Calculated properties

According to rev-vdW-DF2, MoO2Cl2* → MoOCl2* + O* on Mo(110) precovered with 10.7 H/nm² (cell cross-section 1.12 nm^2) (remark: this method missed its lab check on clean surfaces' barriers; the layer rearranges into a higher form than its reference, and a lower one may exist) has an energy of the activated complex relative to the reactant in the gas phase of -3.68 eV and a TS energy shift, covered minus clean surface, gas-referenced of 1.02 eV.
At the rev-vdW-DF2 level, Rh(CH2CHCH2)3* → Rh(CH2CHCH2)2* + CH2CHCH2* on Rh(111) precovered with 10.2 O atoms/nm² (cell cross-section 1.57 nm^2) (remark: this method missed its lab check on clean surfaces' barriers; the path may rise further; any barrier to entering the layer is left out; only an estimate, as no saddle converged) shows an energy of the activated complex relative to the reactant in the gas phase of -1.17 eV.
At the r²SCAN+rVV10//rev-vdW-DF2 level, the reaction Ru(acac)3* → Ru(CH3C(O)CHC(CH2)O)(acac)2* + H* on Ru(0001) precovered with 7.5 H per nm² (1.59 nm² cell, acac: acetylacetonate) (remark: the same calculation in rev-vdW-DF2 missed its lab check on clean surfaces' barriers; any barrier to entering the layer is left out) shows an energy of the activated complex relative to the reactant in the gas phase of -3.26 eV.